Simulation summary

With AM05, we obtain for SrLa2 (I4/mmm) a minimum optical phonon frequency ω_min at the Γ point (imaginary modes negative) of 64.31 1/cm.
Calculations on the (0001) facet of intermetallic TaRh3 (No. 194) (thickness t = 19.9 Å) with r2SCAN yield a work function φ of 4.9 eV.
With vdW-DF3-opt2, we obtain for a substitutional Ca impurity at the Mg site in MgTiF6 (magnesium fluorotitanate) (No. 225) (1/8 substitution) (remark: doubtful: it includes the strain energy of another functional's geometry) a ΔE_sub of -1.2 eV.
Calculations on a 2D slab of CGeInV with r2SCAN yield a near-Fermi-level density of states (DOS, window half-width ≈ 0.4 eV) of 0.513 states/eV per atom.
With HSE06, we obtain for La substituting for Sc (site 2 of 4) in Sr3Sc4O9 (R3) (1 in 8) a calculated largest gap near EF of 4.998 eV and a calculated energy separation between the highest filled and lowest empty states of 4.998 eV.
With r2SCAN+rVV10, we obtain for the (11-20) facet of KZnP (potassium zinc phosphide) (No. 194) (thickness t = 8.1 Å) an ionization energy of 3.9 eV.
Calculations on a neutral vacant Ga site (next to 4 Ga, 6 Ti and 2 V) in intermetallic Ti5VGa6 (No. 71) (36-atom supercell) with r2SCAN yield a mean radial shift ⟨Δr⟩ of the defect's first neighbours (negative if inward) of -0.037 Å and a maximum displacement of a host atom from its unrelaxed position of 0.091 Å.
Calculations on Cd substituting for Au (4-fold site) in BaAu2GaAl (Cmme) (1 in 12) with HSE06 yield a ΔE_sub of 0.8 eV.
With PBEsol, we obtain for intermetallic Ba2IrNiZn6 (No. 166) a near-Fermi-level density of states (DOS, window half-width ≈ 0.2 eV) of 0.446 states/eV per atom.
With PBEsol, we obtain for TiCoPtAl (I-4m2) an elastic stiffness c44 of 91.52 GPa, a ν_VRH of 0.330, an isotropic aggregate VP of 5.529 km s⁻¹, an isotropic aggregate VS of 2.787 km s⁻¹ and a ΘD (elastic) of 391.8 K.
With HSE06, we obtain for a substitutional O impurity at the N site in MnN (manganese mononitride) (No. 139) (1/16 substitution) a max. atomic spin moment ms of 3.814 Bohr magnetons.
Calculations on CaLaAgSe3 (P21/m) with MACE-MPA-0 (machine-learned potential) (remark: without LO-TO splitting) yield a maximum zone-center phonon frequency (no LO-TO splitting) of 171 1/cm.